1. gas-phase silylation Ru(acac)2(CO)2 + Si2H6 → Ru(SiH3)(acac)(CO)2 + SiH3OC(CH3)(CHC(CH3)(O)), acac: acetylacetonate: ωB97X-D3(BJ) length of the newly formed Ru–Si bond in the first product 2.30 Å, Mayer bond index for the Ru-Si bond formed in the first product 1.08, Hirshfeld partial charge on the Ru atom of the first product 0.31 e
2. gas-phase silylation Ru(dmpd)2 + SiH4 → Ru(SiH3)(dmpd) + Hdmpd, Hdmpd: 2,4-dimethyl-1,3-pentadiene, dmpd: 2,4-dimethylpentadienyl: ωB97X-D3(BJ) length of the newly formed Ru–Si bond in the first product 2.38 Å, Mayer bond index for the Ru-Si bond formed in the first product 0.92, Hirshfeld partial charge on the Ru atom of the first product 0.33 e, H-C distance (new bond, second product) 1.10 Å, H–C Mayer bond order in the second product (new bond) 0.96